Simulation summary

| Formula | System | Method | Remark | Result |
|---|---|---|---|---|
| a parallel bilayer of MoS2 sliding from AbA BcB to AbA CaC stacking | under a vertical pressure of 2 GPa, sites lettered from the bottom, anions in capitals | DFT-LDA | not checked against measurements | lattice constant (fixed at the lone layer's) 3.120 Å; change in the electrostatic potential step (vacuum above minus below) 231.2 mV; switchable 2D polarization (half the magnitude of the change in the vertical dipole per area) 1.024 pC/m; sliding barrier 33.86 meV per unit cell; sliding barrier per area 4.015 meV/Å²; peak interlayer shear stress 1130 MPa |
| 4-layer stack of BN in Ab Ba Ab Ba stacking | site letters run upward through the stack, cations lowercase and anions uppercase | DFT-LDA | not checked against measurements | lattice constant (fixed at the lone layer's) 2.489 Å; electrostatic potential step (vacuum above minus below) 0.0 mV; out-of-plane 2D polarization (positive upward) 0.000 pC/m |
| parallel-stacked 3-layer WSe2 with an AbA BcB AbA sequence | site letters run upward through the stack, cations lowercase and anions uppercase | DFT-LDA | not checked against measurements | lattice constant (fixed at the lone layer's) 3.252 Å; electrostatic potential step (vacuum above minus below) 0.0 mV; out-of-plane 2D polarization (positive upward) 0.000 pC/m |
| 5 ML film of WS2 with layer sequence (AbA)(BcB)(CaC)(AbA)(BcB) | site letters run upward through the stack, cations lowercase and anions uppercase | rev-vdW-DF2 | not checked against measurements | lattice constant (fixed at the lone layer's) 3.170 Å; interlayer binding energy (per interface) 22.55 meV/Å²; electrostatic potential step (vacuum above minus below) -244.4 mV; out-of-plane 2D polarization (positive upward) -2.164 pC/m |